At the PET-OMAD-S (machine-learned potential) level, Ge5SiN8 [I-4] (-1% biaxial strain in the (001) plane) shows a volume of 11 Å³/atom.